First-principles data

| Compound | Case | Functional | Remark | Solution energy (taking up monoclinic NbON and giving off monoclinic HfO2) [eV per Nb] | Change on doping in the vacuum-level step (face near the dopants minus far face) [eV] |
|---|---|---|---|---|---|
| free-standing (001) slab of monoclinic (P21/c) HfO2 with 6 cation layers | p(2×1), clean surfaces, 1 substitutional Nb at Hf sites with 1 N at O sites per 53 Å² cell, dopants in the surface cation layer | PBEsol on r2SCAN+rVV10 geometries | not checked against measurements | -0.256 | -0.02 |